Calculated properties

crystal & symmetry & system & method & result \\
\hline
Co$_{21}$Ge$_{0.5}$W$_{1.5}$B$_6$ & Fm$\bar{3}$m, cubic & random solid solution & r2SCAN & site-averaged size of the atomic-sphere spin moment on cobalt 1.28 Bohr magnetons; site-averaged size of the atomic-sphere spin moment on tungsten 0.13 Bohr magnetons; site-averaged size of the atomic-sphere spin moment on boron 0.07 Bohr magnetons \\
SrV$_x$Nb$_{1-x}$O$_3$ (x = 0.5) & Pm$\bar{3}$m, cubic & random solid solution & r2SCAN+U & site-averaged size of the atomic-sphere spin moment on vanadium 1.45 Bohr magnetons \\
La0.5Gd1.5O3 & P-3m1 & random alloy & r2SCAN & site-averaged size of the atomic-sphere spin moment on gadolinium 6.84 Bohr magnetons \\
Zr0.619W0.381S2 & P-3m1 & random alloy & r2SCAN+rVV10 & site-averaged size of the atomic-sphere spin moment on tungsten 0.24 Bohr magnetons \\
Ni$_{1.5}$Fe$_{1.5}$P & I$\bar{4}$, tetragonal & random solid solution & r2SCAN & site-averaged size of the atomic-sphere spin moment on nickel 0.19 Bohr magnetons; site-averaged size of the atomic-sphere spin moment on iron 2.46 Bohr magnetons \\
Co$_2$Fe$_{0.25}$Hf$_{0.75}$Al & Fm$\bar{3}$m, cubic & random solid solution & r2SCAN & site-averaged size of the atomic-sphere spin moment on cobalt 0.93 Bohr magnetons; site-averaged size of the atomic-sphere spin moment on hafnium 0.17 Bohr magnetons; site-averaged size of the atomic-sphere spin moment on iron 2.98 Bohr magnetons \\
Fe$_x$Ni$_{1-x}$Si (x = 0.25) & P2$_1$3, cubic & random solid solution & r2SCAN & site-averaged size of the atomic-sphere spin moment on iron 0.41 Bohr magnetons \\
Zr2Si0.75Co0.25 & I4/mcm & random alloy & r2SCAN & site-averaged size of the atomic-sphere spin moment on cobalt 1.04 Bohr magnetons \\
Cr$_2$Ga$_{0.25}$Ge$_{0.75}$C & P6$_3$/mmc, hexagonal & random solid solution & r2SCAN & site-averaged size of the atomic-sphere spin moment on chromium 1.89 Bohr magnetons; site-averaged size of the atomic-sphere spin moment on germanium 0.10 Bohr magnetons; site-averaged size of the atomic-sphere spin moment on gallium 0.08 Bohr magnetons \\
YTi0.25Cr0.75O3 & Pnma & random alloy & r2SCAN+U & site-averaged size of the atomic-sphere spin moment on chromium 2.38 Bohr magnetons; site-averaged size of the atomic-sphere spin moment on titanium 0.64 Bohr magnetons \\
BaCo$_x$Mg$_{1-x}$F$_4$ (x = 0.5) & P1, triclinic & random solid solution & r2SCAN+U & site-averaged size of the atomic-sphere spin moment on cobalt 2.62 Bohr magnetons \\
Ni1.5Ag1.5Pt & Pm-3m & random alloy & r2SCAN & site-averaged size of the atomic-sphere spin moment on nickel 0.94 Bohr magnetons; site-averaged size of the atomic-sphere spin moment on platinum 0.18 Bohr magnetons \\
Mg$_x$Mn$_{1-x}$Se (x = 0.75) & F$\bar{4}$3m, cubic & random solid solution & r2SCAN+rVV10 & site-averaged size of the atomic-sphere spin moment on manganese 4.29 Bohr magnetons \\
Ba2V0.25Fe0.75O4 & P21/c & random alloy & r2SCAN+U & site-averaged size of the atomic-sphere spin moment on iron 3.24 Bohr magnetons; site-averaged size of the atomic-sphere spin moment on oxygen 0.10 Bohr magnetons \\
Ni$_x$Zn$_{1-x}$O (x = 0.875) & Fm$\bar{3}$m, cubic & random solid solution & r2SCAN+U & site-averaged size of the atomic-sphere spin moment on nickel 1.66 Bohr magnetons \\
Sc$_x$Hf$_{1-x}$CoGe (x = 0.75) & Pnma, orthorhombic & random solid solution & r2SCAN & site-averaged size of the atomic-sphere spin moment on hafnium 0.06 Bohr magnetons; site-averaged size of the atomic-sphere spin moment on scandium 0.05 Bohr magnetons; site-averaged size of the atomic-sphere spin moment on cobalt 0.94 Bohr magnetons \\